Computed values

crystal; symmetry; system; theory; result
WMnMoAl; F-43m, no. 216; -; PBEsol; "density of electronic states g(E) within roughly 0.2 eV on either side of the Fermi level 0.844 states/eV per atom; average Fermi velocity 2.801 10⁵ m/s; spin polarisation of the electronic states near the Fermi level -40.64 %; polycrystalline shear modulus in the Voigt-Reuss-Hill approximation 90.91 GPa; VRH Young's modulus 239.5 GPa; elastic stiffness coefficient c11 307.7 GPa"
Ca2PtGaO6; R-3, no. 148; 16 GPa; PBEsol; density of electronic states g(E) within roughly 0.2 eV on either side of the Fermi level 0.472 states/eV per atom
CdZrZn2; P4/mmm, no. 123; -; sX-LDA; "density of electronic states g(E) within roughly 0.2 eV on either side of the Fermi level 0.374 states/eV per atom; average Fermi velocity 7.784 10⁵ m/s"
La2PtCu; Amm2, no. 38; -; HSE06; "density of electronic states g(E) within roughly 0.2 eV on either side of the Fermi level 0.742 states/eV per atom; average Fermi velocity 4.201 10⁵ m/s; polycrystalline shear modulus in the Voigt-Reuss-Hill approximation 13.98 GPa; VRH Young's modulus 39.02 GPa; ν_VRH 0.396; vL (polycrystal) 3.057 km s⁻¹"
Au6InSn; Fm-3m, no. 225; -; GAM; density of electronic states g(E) within roughly 0.2 eV on either side of the Fermi level 0.317 states/eV per atom
VSb2; I4/mcm, no. 140; -; r2SCAN; density of electronic states g(E) within roughly 0.2 eV on either side of the Fermi level 0.715 states/eV per atom
Cu4Si; I4/m, no. 87; uniaxial strain ∥ [001]: +2.25%, transverse dimensions constant; PBEsol; "density of electronic states g(E) within roughly 0.2 eV on either side of the Fermi level 0.267 states/eV per atom; strain energy Es 3.785 meV per atom; uniaxial normal stress (compression negative) 4.562 GPa"
RuPd; P-3m1, no. 164; -; LDA; "density of electronic states g(E) within roughly 0.2 eV on either side of the Fermi level 1.131 states/eV per atom; average Fermi velocity 3.806 10⁵ m/s"
zinc-blende CoN; -; -3% strain applied along the [110] axis; rSCAN; "density of electronic states g(E) within roughly 0.2 eV on either side of the Fermi level 0.685 states/eV per atom; average Fermi velocity 5.169 10⁵ m/s"
TaSnSe2; P-6m2, no. 187; uniaxial strain ∥ [1-100]: -2.25%, transverse dimensions constant; rev-vdW-DF2; "density of electronic states g(E) within roughly 0.2 eV on either side of the Fermi level 0.422 states/eV per atom; average Fermi velocity 5.107 10⁵ m/s; strain energy Es 5.032 meV per atom; uniaxial normal stress (compression negative) -3.111 GPa"
Zr2GaBi3; P-4m2, no. 115; -; MS1; density of electronic states g(E) within roughly 0.2 eV on either side of the Fermi level 0.442 states/eV per atom
VTi2SiC4; P3m1, no. 156; -0.5% strain applied along the [11-20] axis; PBEsol; "density of electronic states g(E) within roughly 0.2 eV on either side of the Fermi level 0.351 states/eV per atom; strain energy Es 0.211 meV per atom; uniaxial normal stress (compression negative) -1.138 GPa"